Computed values

When gaseous Ti2(OiPr)6Cl2 in the saturated vapor over solid Ti2(OiPr)6Cl2 (molecular crystal, space group P43212, 4 formula units per primitive cell) is calculated with r²SCAN+rVV10//rev-vdW-DF2 (remark: the same calculation in rev-vdW-DF2 missed its lab check on differences between like compounds; melting and decomposition are ignored; a very soft mode may overstate the entropy and pressure), the mole fraction (at the temperature where the vapor pressure is 1 Torr) is 0.00013.

When gaseous Ta4F20 in the saturated vapor over solid Ta4F20 (molecular crystal, space group C2/m, 1 formula unit per primitive cell) is calculated with rev-vdW-DF2 (remark: this method missed its lab check on differences between like compounds; melting and decomposition are ignored; a very soft mode may overstate the entropy and pressure; this functional's sublimation energies depend on the pseudopotentials), the mole fraction (at the temperature where the vapor pressure is 1 Torr) is 0.99.

When gaseous Cu2(C11H23N2O)2 in the saturated vapor over solid Cu2(C11H23N2O)2 (C11H23N2O has SMILES CC(C)N=C([N-]C(C)C)OC(C)(C)C) (molecular crystal, space group Pbca, 4 formula units per primitive cell) is calculated with r²SCAN+rVV10//rev-vdW-DF2 (remark: the same calculation in rev-vdW-DF2 missed its lab check on differences between like compounds; melting and decomposition are ignored), the mole fraction (at the temperature where the vapor pressure is 1 Torr) is 1.

When gaseous CuC7H12N3 in the saturated vapor over solid Cu2(C7H12N3)2 (C7H12N3 has SMILES C1CN=C2[N-]CCCN2C1) (molecular crystal, space group P21/c, 2 formula units per primitive cell) is calculated with r²SCAN-D4//rev-vdW-DF2 (remark: the same calculation in rev-vdW-DF2 missed its lab check on differences between like compounds; melting and decomposition are ignored; this method overstates metal-organics' vapor pressures, on average over tenfold; a very soft mode may overstate the entropy and pressure), the mole fraction (at the temperature where the vapor pressure is 1 Torr) is 3.1e-15.

When gaseous Rh4F20 in the saturated vapor over solid Rh4F20 (molecular crystal, space group P21/c, 2 formula units per primitive cell) is calculated with PBE0-D4//rev-vdW-DF2 (remark: the same calculation in rev-vdW-DF2 missed its lab check on differences between like compounds; melting and decomposition are ignored; the crystal's vibrations may need more k-points; a free molecule has an imaginary mode; a free molecule's electronic state is unsure), the mole fraction (at the temperature where the vapor pressure is 1 Torr) is 1.

We ran PBE0-D4//rev-vdW-DF2 on gaseous W2Cl10 in the saturated vapor over solid W2Cl10 (molecular crystal, space group P-1, 1 formula unit per primitive cell, hypothetical packing copied from the Mo analogue) (remark: the same calculation in rev-vdW-DF2 missed its lab check on differences between like compounds; melting and decomposition are ignored; the crystal's vibrations may need more k-points; the crystal's electronic state is unsure) and found that its mole fraction (at the temperature where the vapor pressure is 1 Torr) is 0.00050.

When gaseous Hf2(C6H18N4Si)2(NMe2)4 in the saturated vapor over solid Hf2(C6H18N4Si)2(NMe2)4 (C6H18N4Si has SMILES CN(C)[Si]([N-2])(N(C)C)N(C)C) (molecular crystal, space group P21/c, 2 formula units per primitive cell) is calculated with r²SCAN-D4//rev-vdW-DF2 (remark: the same calculation in rev-vdW-DF2 missed its lab check on differences between like compounds; melting and decomposition are ignored; this method overstates metal-organics' vapor pressures, on average over tenfold), the mole fraction (at the temperature where the vapor pressure is 1 Torr) is 1.

When gaseous Ta2(OiPr)8(OMe)2 in the saturated vapor over solid Ta2(OiPr)8(OMe)2 (molecular crystal, space group P-1, 1 formula unit per primitive cell) is calculated with r²SCAN-D4//rev-vdW-DF2 (remark: the same calculation in rev-vdW-DF2 missed its lab check on differences between like compounds; melting and decomposition are ignored; this method overstates metal-organics' vapor pressures, on average over tenfold; a very soft mode may overstate the entropy and pressure), the mole fraction (at the temperature where the vapor pressure is 1 Torr) is 0.54.

When gaseous Ta2I10 in the saturated vapor over solid Ta2I10 (molecular crystal, space group P-1, 1 formula unit per primitive cell, hypothetical packing copied from the Nb analogue) is calculated with rev-vdW-DF2 (remark: this method missed its lab check on differences between like compounds; melting and decomposition are ignored; the crystal's vibrations may need more k-points; this functional's sublimation energies depend on the pseudopotentials), the mole fraction (at the temperature where the vapor pressure is 1 Torr) is 3.1e-06.

We ran rev-vdW-DF2 on gaseous Nb2Cl10 in the saturated vapor over solid Nb2Cl10 (molecular crystal, space group P21/c, 2 formula units per primitive cell) (remark: this method missed its lab check on differences between like compounds; melting and decomposition are ignored; this functional's sublimation energies depend on the pseudopotentials) and found that its mole fraction (at the temperature where the vapor pressure is 1 Torr) is 2e-05.

When gaseous Os2(C5HF6N2)2(CO)6 in the saturated vapor over solid Os2(C5HF6N2)2(CO)6 (C5HF6N2 has SMILES FC(F)(F)c1cc(C(F)(F)F)[n-]n1) (molecular crystal, space group P-421m, 2 formula units per primitive cell) is calculated with rev-vdW-DF2 (remark: this method missed its lab check on differences between like compounds; melting and decomposition are ignored; this method overstates metal-organics' vapor pressures, on average over tenfold; this functional's sublimation energies depend on the pseudopotentials), the mole fraction (at the temperature where the vapor pressure is 1 Torr) is 1.

We ran rev-vdW-DF2 on gaseous Ga2(dmae)2(Me)4 in the saturated vapor over solid Ga2(dmae)2(Me)4 (molecular crystal, space group Pna21, hypothetical packing copied from the In analogue) (remark: this method missed its lab check on differences between like compounds; melting and decomposition are ignored; this method overstates metal-organics' vapor pressures, on average over tenfold; this functional's sublimation energies depend on the pseudopotentials) and found that its mole fraction (at the temperature where the vapor pressure is 1 Torr) is 0.59.

We ran PBE0-D4//rev-vdW-DF2 on gaseous Ga2(C8H18As)2(Et)4 in the saturated vapor over solid Ga2(C8H18As)2(Et)4 (C8H18As has SMILES CC(C)(C)[As-]C(C)(C)C) (molecular crystal, space group P2/c, 2 formula units per primitive cell, hypothetical packing copied from the In analogue) (remark: the same calculation in rev-vdW-DF2 missed its lab check on differences between like compounds; melting and decomposition are ignored; this method overstates metal-organics' vapor pressures, on average over tenfold) and found that its mole fraction (at the temperature where the vapor pressure is 1 Torr) is 1.

When gaseous AlC6H16NO in the saturated vapor over solid Al2(C2H6NO)2(Et)4 (C2H6NO has SMILES NCC[O-]) (molecular crystal, space group P21/c, 2 formula units per primitive cell) is calculated with r²SCAN+rVV10//rev-vdW-DF2 (remark: the same calculation in rev-vdW-DF2 missed its lab check on differences between like compounds; melting and decomposition are ignored), the mole fraction (at the temperature where the vapor pressure is 1 Torr) is 0.051.